- interstitial H near the interface of nitrided SiO2 on 4H-SiC(11-20), 5.5 Å into the amorphous SiO2 from interface 1, bonded to 1 O at charge +1, bonded to 1 Si at charge -1: TASK (remark: one site in one model; its depth differs with its charge; the same calculation in HSE06 missed its lab check) ε(+1/-1) − E_VBM, 4H-SiC 1.46 eV